First-principles data

solute carbon at the asymmetric (8 -9 1 5)/(4 -3 -1 -15) interface between two hcp ruthenium grains misoriented by 86°, lowest arrangement found, 7.72 solute atoms per nm²; PBEsol (remark: not checked against measurements; the solute changed the boundary's structure; a lower structure may exist); segregation energy from its most stable site in bulk Ru, mean per solute atom (negative if bound) -1.41 eV